Simulation summary

transition-state theory on HSE06-D3(BJ)//r2SCAN+rVV10 run on amorphous SiO2 surface with an OH density of 4.1 nm⁻², MoO2Cl2 adsorbed on a full inhibitor layer of benzotriazole (bound by benzotriazole + OH* → C6H4N3* + H2O; 2.1 per nm²), less one molecule per cell,, 1.45 nm² cell, gas at 10 Pa (remark: not checked against measurements; a better pose may have been missed; one patch of a glass that a learned potential made; the reference layer relaxed to a lower form; the slab has a lower form; with estimated vibrations) finished: log10 θ_eq of the intact molecule at 400 °C, neglecting reactions = -7.1
transition-state theory on optB88-vdW//r2SCAN+rVV10 run on amorphous Si3N4 with 4.3 NH2 and 4.3 NH per nm², HfI4 adsorbed on a full inhibitor layer of butanal (bound by butanal → C4H8O*; 0.9 per nm²), 1.16 nm² cell, gas at 10 Pa (remark: not checked against measurements; one patch of a glass that a learned potential made; the slab has a lower form; with estimated vibrations) finished: log10 θ_eq of the intact molecule at 250 °C, neglecting reactions = 0.0
transition-state theory on rev-vdW-DF2//r2SCAN+rVV10 run on amorphous Al2O3 surface with an OH density of 7.2 nm⁻², MoCl5 adsorbed on a full inhibitor layer of butylsilane (bound by SiH3(nBu) + H* → SiC4H11* + H2; 2.7 per nm²), less one molecule per cell,, 1.11 nm² cell, gas at 10 Pa (remark: not checked against measurements; one patch of a glass that a learned potential made; the slab has a lower form; with estimated vibrations) finished: log10 θ_eq of the intact molecule at 400 °C, neglecting reactions = -6.0
transition-state theory on optB88-vdW//r2SCAN+rVV10 run on bare W(110) surface, HfCl4 adsorbed on a full inhibitor layer of 1,3-diisopropylimidazol-2-ylidene (bound by IiPr → C9H15N2* + ½ H2; 1.3 per nm²), less one molecule per cell,, 1.48 nm² cell, gas at 10 Pa (remark: not checked against measurements; with estimated vibrations) finished: log10 θ_eq of the intact molecule at 250 °C, neglecting reactions = 0.0